First-principles data

With RPBE at r²SCAN's lattice, we obtain for Cu in an interstitial position paired with Si replacing Hf in monoclinic HfO2 (charge +1, C1 symmetry, local vibrational mode: the only one, mainly a stretch of O-Si) (remark: its lab check passed, but had no case like this; the structure may be metastable in r2SCAN; may lie within the host's longitudinal optical band) a harmonic frequency of 816 cm-1.

Calculations on H in an interstitial position paired with a C-on-Si antisite in 4H-SiC (4H polytype, charge 0, Cs symmetry, local vibrational mode: the 2nd highest of 5, a bend or wag of H across its bond to C) with PBEsol at r²SCAN's lattice yield a harmonic frequency of 980 cm-1.

With rev-vdW-DF2, we obtain for the band of the antisymmetric deformation of CH3 bonded to Si (6 modes per cell) at the reacting site after the step Si-H* + SiMe3(NMe2) → Si-SiMe3* + HNMe2 on H-passivated Si(100)-2×1 surface made up of H–Si–Si–H dimers (1.2 nm² cell) (remark: the product may have lower forms) an intensity-weighted centroid of the harmonic frequencies of 1399 cm-1.

With r²SCAN+rVV10, we obtain for the band of the N-H stretch of hydrogen-bonded NH2 bonded to two Si (the lower in wavenumber of 2 such; one mode per cell) at the reacting site after the step N-H* + MoCl5 → N-MoCl4* + HCl on β-Si3N4(0001) with 6.0 NH2/nm² and 6.0 NH/nm² (1.5 nm² cell) (remark: such values missed their lab check in r2SCAN+rVV10; the product may have lower forms) a harmonic vibrational frequency of 2912 cm-1 and a harmonic vibrational frequency upon H-to-D isotopic substitution of 2129 cm-1.

Calculations on interstitial N paired with interstitial N in GaN (charge +2, Cs symmetry, local vibrational mode: the 7th highest of 8 found about its light atoms, shared by the defect's N and N, in a phonon gap) with r²SCAN (remark: its lab check passed, but had no case like this; the defect has a further local mode, which wasn't calculated) yield a harmonic frequency of 438 cm-1 and an ω_harm (¹⁴N → ¹⁵N at both defect N sites) of 426 cm-1.

With rev-vdW-DF2, we obtain for the band of the O-H stretch of weakly hydrogen-bonded OH bonded to Si (the higher in wavenumber of 2 such; 2 modes per cell) at the reacting site after the step O-H* + HfCl4 → O-HfCl3* + HCl on α-cristobalite SiO2(101) with 4.9 single silanols per nm² (1.6 nm² cell) (remark: such values missed their lab check in r2SCAN+rVV10; the product may have lower forms) an intensity-weighted centroid of the harmonic frequencies of 3644 cm-1.

With r²SCAN+rVV10, we obtain for the band of the umbrella of CH3 bonded to Si (3 modes per cell) at the reacting site after the step O-H* + SiMe3(NMe2) → O-SiMe3* + HNMe2 on hydroxylated (0001) surface of wurtzite ZnO with 5.6 bridging OH groups per nm² (1.1 nm² cell) (remark: such values missed their lab check in r2SCAN+rVV10; the slab has an unscreened polarization field; the product may have lower forms) an intensity-weighted centroid of the harmonic frequencies of 1249 cm-1 and a harmonic vibrational frequency upon H-to-D isotopic substitution of 994 cm-1.

Calculations on gaseous CFBr2⁺ (singlet, cation of: dibromofluoromethyl radical) with ωB97X-D3(BJ) yield a harmonic frequency ω_1 (of 6 modes, lowest first) of 208 cm-1, a harmonic frequency ω_2 (of 6 modes, lowest first) of 369 cm-1, a harmonic frequency ω_3 (of 6 modes, lowest first) of 497 cm-1, a harmonic frequency ω_4 (of 6 modes, lowest first) of 534 cm-1, a harmonic frequency ω_5 (of 6 modes, lowest first) of 1037 cm-1 and a harmonic frequency ω_6 (of 6 modes, lowest first) of 1379 cm-1.

With ωB97X-D3(BJ), we obtain for gaseous SiHFI⁻ (singlet, anion of: fluoroiodosilyl radical) a harmonic frequency ω_1 (of 6 modes, lowest first) of 153 cm-1, a harmonic frequency ω_2 (of 6 modes, lowest first) of 280 cm-1, a harmonic frequency ω_3 (of 6 modes, lowest first) of 681 cm-1, a harmonic frequency ω_4 (of 6 modes, lowest first) of 716 cm-1, a harmonic frequency ω_5 (of 6 modes, lowest first) of 833 cm-1 and a harmonic frequency ω_6 (of 6 modes, lowest first) of 1927 cm-1.

Calculations on the band of the bend of GeH bonded to three Si (2 modes per cell) at the reacting site after the step Si-H* + MoO2Cl2 → Si-MoO2Cl* + HCl on H-terminated Si0.5Ge0.5(100)-(2×1) (one H per dimer atom) (1.2 nm² cell) with r²SCAN+rVV10 (remark: one random arrangement of the alloy; the product may have lower forms) yield an intensity-weighted centroid of the harmonic frequencies of 565 cm-1 and a harmonic vibrational frequency upon H-to-D isotopic substitution of 403 cm-1.

Calculations on the band of the bend of OH bonded to Al (mixed with the Al-O stretch of OH bonded to Al; torsion of OH2 bonded to Al; the lower in wavenumber of 2 such; 7 modes per cell) on AlN(0001), with OH on three in four of the top Al atoms and H2O on the rest (1.0 nm² cell) with r²SCAN+rVV10 (remark: the slab has an unscreened polarization field; noisy force constants) yield an intensity-weighted centroid of the harmonic frequencies of 803 cm-1 and a harmonic vibrational frequency upon H-to-D isotopic substitution of 634 cm-1.

With HSE06 at r²SCAN's lattice, we obtain for N in an interstitial position in beta-Ga2O3 (C2/m, #12) (charge +2, C1 symmetry, local vibrational mode: the 2nd highest of 2) (remark: its lab check passed, but had no case like this) a harmonic frequency of 1084 cm-1.

Calculations on a vacancy of O next to interstitial H in alpha-Al2O3 (R-3c) (charge -3, C1 symmetry, local vibrational mode: the 2nd highest of 3) with PBEsol at r²SCAN's lattice yield a harmonic frequency of 1486 cm-1.

With GGA-PBEsol, we obtain for the band of the Hf-N stretch of N bonded to two C and Hf (mixed with the rock of CH3 bonded to C; the higher in wavenumber of 2 such; one mode per cell) at the reacting site after the step Ge-H* + Hf(NEtMe)4 → Ge-Hf(NEtMe)3* + HNEtMe on H-passivated Ge(100)-2×1 surface made up of H–Ge–Ge–H dimers (1.3 nm² cell) (remark: the product may have lower forms) a harmonic vibrational frequency of 565 cm-1.

With GGA-PBEsol, we obtain for the band of the symmetric C-H stretch of CH3 bonded to C (one mode per cell) at the reacting site before the step Et* + H* → C2H6 (earlier: C2H6 dissociates at a bond to H) on pristine Ru(0001) (1.0 nm² cell) (remark: such values missed their lab check in r2SCAN+rVV10) a harmonic vibrational frequency of 2933 cm-1.

Calculations on the band of the bend of OH bonded to three Mg (the higher in wavenumber of 2 such; 4 modes per cell) at the reacting site after the step O-H* + HfCl4 → O-HfCl3* + HCl on hydroxylated MgO(111), with 13.1 bridging OH per nm² (0.9 nm² cell) with GGA-PBEsol (remark: such values missed their lab check in r2SCAN+rVV10; the product may have lower forms) yield an intensity-weighted centroid of the harmonic frequencies of 746 cm-1.

With ωB97X-D3(BJ), we obtain for gaseous Sb(OH)⁺ (doublet, cation of: hydroxoantimony) a harmonic frequency ω_1 (of 3 modes, lowest first) of 719 cm-1, a harmonic frequency ω_2 (of 3 modes, lowest first) of 788 cm-1 and a harmonic frequency ω_3 (of 3 modes, lowest first) of 3784 cm-1.

With ωB97X-D3(BJ), we obtain for gaseous AsFCl2 (name: dichlorofluoroarsine) a harmonic frequency ω_1 (of 6 modes, lowest first) of 163 cm-1, a harmonic frequency ω_2 (of 6 modes, lowest first) of 216 cm-1, a harmonic frequency ω_3 (of 6 modes, lowest first) of 250 cm-1, a harmonic frequency ω_4 (of 6 modes, lowest first) of 421 cm-1, a harmonic frequency ω_5 (of 6 modes, lowest first) of 441 cm-1 and a harmonic frequency ω_6 (of 6 modes, lowest first) of 702 cm-1.

With ωB97X-D3(BJ), we obtain for gaseous Sn(NH2) (name: amidotin) a harmonic frequency ω_1 (of 6 modes, lowest first) of 404 cm-1, a harmonic frequency ω_2 (of 6 modes, lowest first) of 625 cm-1, a harmonic frequency ω_3 (of 6 modes, lowest first) of 636 cm-1, a harmonic frequency ω_4 (of 6 modes, lowest first) of 1565 cm-1, a harmonic frequency ω_5 (of 6 modes, lowest first) of 3584 cm-1 and a harmonic frequency ω_6 (of 6 modes, lowest first) of 3686 cm-1.

Calculations on H in an interstitial position paired with Sc replacing Hf in monoclinic ZrHfO4 (Pc, #7) (polar orthorhombic phase, Hf and Zr in alternate (001) planes, charge -2, C1 symmetry, local vibrational mode: the 3rd highest of 3) with HSE06 at r²SCAN's lattice yield a harmonic frequency of 1100 cm-1.

With ωB97X-D3(BJ), we obtain for gaseous WOS2⁻ (doublet, anion of: oxodisulfidotungsten) a harmonic frequency ω_1 (of 6 modes, lowest first) of 33 cm-1, a harmonic frequency ω_2 (of 6 modes, lowest first) of 151 cm-1, a harmonic frequency ω_3 (of 6 modes, lowest first) of 255 cm-1, a harmonic frequency ω_4 (of 6 modes, lowest first) of 516 cm-1, a harmonic frequency ω_5 (of 6 modes, lowest first) of 532 cm-1 and a harmonic frequency ω_6 (of 6 modes, lowest first) of 984 cm-1.

With HSE06 at r²SCAN's lattice, we obtain for C replacing As in CuAu-I ordered GaInAs2 (P-4m2, #115) (In and Ga in alternate (001) planes (the real alloy is mostly random), charge -1, C2v symmetry, local vibrational mode: the 2nd highest of 3) a harmonic frequency calculated in the 64-atom host supercell with one k-point of 547 cm-1.